substrate-free HfO₂ film with a thickness of 2 cation layers, cut parallel to the (001) plane of the polar Pca21 crystal, polar axis c, with 2 × (O replaced by 2 F) on each face per 26 Å² cell, faces named by its polarization as cut by r2SCAN on r2SCAN+rVV10 geometries (remark: not checked against measurements; the film left that phase as it relaxed, and what it became depends on the search) -> surface excess energy per unit area, averaged over the top and bottom surfaces and referenced to the crystal and free HF and H₂O at 0 K -1.597 J m⁻², E_form referenced to monoclinic P21/c bulk and free molecular HF and H₂O at 0 K -1244.5 meV per cation, vacuum-level shift on going from the negatively to the positively polarised face 0.00 eV
substrate-free ZrO₂ film with a thickness of 6 cation layers, cut parallel to the (001) plane of the polar Pca21 crystal, polar axis c, with 1 × (O²⁻ added on the positive face and O²⁻ taken off on the negative face) per 27 Å² cell, faces named by its polarization as cut by HSE06 on r2SCAN+rVV10 geometries (remark: not checked against measurements; the film left that phase as it relaxed, and what it became depends on the search) -> surface excess energy per unit area relative to the parent crystal, averaged over both sides 1.462 J m⁻², relative energy ΔE referenced to monoclinic P21/c bulk 468.7 meV per cation, vacuum-level shift on going from the negatively to the positively polarised face -0.26 eV
a free-standing (001) film of 6 cation layers cut from polar orthorhombic (Pca21) Hf0.5Zr0.5O2, polar axis c, Hf and Zr in alternate planes, with 2 × (O added as a peroxide) on each face per 26 Å² cell, faces named by its polarization as cut by r2SCAN on r2SCAN+rVV10 geometries (remark: not checked against measurements; the film left that phase as it relaxed, and what it became depends on the search) -> surface excess energy per unit area relative to the parent crystal and gaseous O₂ at 0 K, averaged over both sides 2.016 J m⁻², formation energy relative to monoclinic P21/c bulk and gas-phase O₂ at 0 K 610.0 meV per cation, vacuum-level shift on going from the negatively to the positively polarised face -1.07 eV